Calculated properties

compound	space group	case	functional	remark	result
Si(100)-(2×1), with one Cl on each dimer atom	-	O atom (bonded to 2 Si of the surface) of reacted N2O (split into N2 (with no bond to the surface) and O (on Si)), coverage 0.85 per nm²	r2SCAN ΔSCF on r2SCAN+rVV10 geometries	not checked against measurements; other products may be lower	core-level O 1s binding-energy shift (relative to O bonded to N in gaseous N2O) -4.74 eV; initial-state part of the O 1s shift (relative to O bonded to N in gaseous N2O) -1.38 eV; final-state (screening) part of the O 1s shift (relative to O bonded to N in gaseous N2O) -3.36 eV
clean NiAl(110) slab	-	Si atom (bonded to 3 H, and to 2 Ni of the surface; one of 2 alike) of intact adsorbed Si2H6, surface coverage 1.08 nm⁻²	PBEsol ΔSCF on r2SCAN+rVV10 geometries	its lab check passed, but had no case like this; partly dissociated, with a bond stretched by over 18%	core-level Si 2p3/2 binding energy (from the Fermi level, calibrated to one measured line) 99.93 eV
amorphous indium gallium zinc oxide with an atomic ratio of In:Ga:Zn = 1:1:2	-	O atom (bonded to 2 In and 1 Ga; 3.55 Å from the defect) at interstitial H (charge -1; as H on metal; nearest metals Zn at 1.6 Å, Zn at 1.9 Å, Zn at 2.6 Å, Ga at 2.8 Å and Zn at 3.2 Å)	r2SCAN	not checked against measurements; a learned potential made the glass; usually not the lowest form at this charge; without the cell's charged background, about 0.2 eV higher per unit of positive charge; with the core hole its sign may differ	initial-state O 1s binding-energy shift (relative to its element's mean in the defect-free film) 0.23 eV; initial-state O 1s binding-energy shift (relative to the same atom without the defect) 0.01 eV
5-layer stack of WS2 in AbA CaC AbA BcB CaC stacking	-	bottom-up stacking notation, uppercase anions	r2SCAN+rVV10	not checked against measurements	conduction band minimum relative to the vacuum above (at 0.53 of the way from Γ to K) -4.174 eV; share of the conduction band minimum on layer 1 from the bottom 14 %; share of the conduction band minimum on layer 2 from the bottom 42 %; share of the conduction band minimum on layer 3 from the bottom 30 %; share of the conduction band minimum on layer 4 from the bottom 11 %; share of the conduction band minimum on layer 5 from the bottom 2 %
CH3C(O)CHCCH2* → CH3CO* + CH2CCH* on Si-terminated IrSi(011) (b < a < c)	-	-	rev-vdW-DF2	this method missed its lab check	activation barrier from the adsorbed reactant 0.84 eV; energy of the transition state relative to the gas-phase reactant -2.10 eV
gaseous Ni(iPr-dad)2	-	10 Pa in 100 Pa of N2, iPr-dad: 1,4-diisopropyl-1,4-diazabutadiene	unimolecular rate theory on ωB97M-V//PBE0-D3(BJ)	this method missed its lab check on main-group rates; the fastest channel needs a change of spin, so may be far slower; spin-contaminated; a ground state's spin is unsure	log10 of an upper bound on the total one-step unimolecular decomposition rate in s⁻¹ (100 °C) -11.6; log10 of an upper bound on the total one-step unimolecular decomposition rate in s⁻¹ (200 °C) -4.8; log10 of an upper bound on the total one-step unimolecular decomposition rate in s⁻¹ (300 °C) -0.2; log10 of an upper bound on the total one-step unimolecular decomposition rate in s⁻¹ (400 °C) 3.0; temperature at which an upper bound on the total one-step unimolecular decomposition rate reaches 0.01 s⁻¹ 255 °C
wurtzite ZnO	P63mc	interstitial Cu, in the lowest form on its migration path	PBEsol	a rival form or path lies close; not checked against measurements	relaxation volume (charge +1, Fermi level at the valence band top) 16.2 Å³; relaxation volume (charge +1, Fermi level at the conduction band bottom) 17.8 Å³
layered hexagonal (held flat) ZnO with Mg on 75% of the cation sites	-	stress-free, one quasi-random Mg36Zn12O48 cell	r2SCAN	not checked against measurements	energy relative to the wurtzite phase -41.0 meV per formula unit